| crystal | symmetry | case | functional | remark | result |
|---|---|---|---|---|---|
| Sc4P3Te | #194 | - | r²SCAN+rVV10 | - | specific surface energy of the easiest face in its most favourable termination 1.22 J/m2; Φ (lowest-energy face, lowest-energy termination) 4.73 eV |
| NiTi2O5 | #63 | (1 1 0) slab | RPBE | - | H adsorption energy (RPBE) -0.22 eV |
| Ta2Co | #140 | - | r²SCAN+rVV10 | - | bulk modulus K 242 GPa |
| La2Pt4In3 | C2/m | neutral La vacancy | r2SCAN meta-GGA | - | total magnetic moment change ΔM upon vacancy formation 0.00 Bohr magnetons |
| Hf4SnC3 | P63/mmc | (10-12) surface | r²SCAN+rVV10 | - | electron work function 3.69 eV |
| CdZn3Te4 | #121 | (1 1 0) slab | r²SCAN+rVV10 | - | surface formation energy 0.42 J/m2 |
| V4Ga2N | #141 | (1 0 1) slab | r²SCAN+rVV10 | - | surface formation energy 2.17 J/m2 |
| zinc-blende AlP | F-43m | Cr on Al's site | r²SCAN, against HSE06's band edges | - | depth of the donor charge transition level from the CBM 1.42 eV; acceptor ionisation energy (EA − EV) 1.68 eV; energy separation between the deepest defect level and the nearest band edge 0.87 eV; peak emission energy Eem of the defect 1.15 eV; classical capture barrier height in the configuration coordinate diagram 1.18 eV |
| Y5Zr3N8 | #166 | - | r2SCAN meta-GGA | - | elongation of the crystal's equilibrium form 1.01; ECS flatness 1; fractional area of the dominant set of symmetry-equivalent faces on the Wulff polyhedron 100 %; ⟨γ⟩_Wulff 1.32 J/m2; nanoparticle formation energy (size 5 nm) -1.806 eV/atom; sphericity (Wulff construction) 0.81 |
| TlO(OH) | #31 | (1 2 0) slab | r2SCAN meta-GGA | - | surface formation energy 0.68 J/m2 |
| Ir8SbAs23 | #6 | (0 1 0) slab | r2SCAN meta-GGA | may be polar | surface formation energy 1.19 J/m2 |
| FeCu3Al6 | P3m1 | - | r2SCAN meta-GGA | - | volume per atom 14.3 Å³ per atom |
| orthorhombic La2CoO4 | - | - | r²SCAN+U | - | modulus of rigidity (G) 62 GPa; Young's modulus of elasticity 162 GPa |
| MoRu3 | #187 | sulfur interstitial defect | r2SCAN meta-GGA | - | Eb of one added S atom -2.05 eV; volume occupied by a single inserted S atom 17.4 Å3; change in total magnetic moment of the cell on adding one S atom 0.00 Bohr magnetons |
| Cu2HgIn2S5 | #8 | - | derived from HSE06, and from the study of doping limits (r²SCAN+rVV10, against HSE06's band edges) | - | separation of the n-type and p-type Fermi-level pinning energies 0.48 eV |
| CsAu2Bi2 | P21/m | - | r²SCAN+rVV10 | - | net magnetization 0.00 μB/atom |
| Hf6Ni7Ga16 | #225 | - | r2SCAN meta-GGA | - | average energy of a set of vacancies 0.32 eV |
| Ba3Lu4O9 | #155 | - | r²SCAN+rVV10 | - | bulk modulus K 121 GPa |
| Ni4Ga3Si | #229 | - | r2SCAN meta-GGA | - | ΔEf -0.35 eV/atom |
| Y4In2O | I4/mmm | - | r2SCAN meta-GGA | - | net magnetization 0.00 μB/atom |
| PbSn7 | #215 | - | r2SCAN meta-GGA | - | bulk modulus K 40 GPa |
| Sc2SbI2 | #166 | - | r²SCAN+rVV10 | - | volume per atom 30.3 Å³ per atom |
| P4S7 | P21/c | - | r²SCAN+rVV10 | - | net magnetization 0.00 μB/atom |
| Sr6La2Al5Ta3O24 | #166 | - | r2SCAN meta-GGA | - | net magnetization 0.00 μB/atom |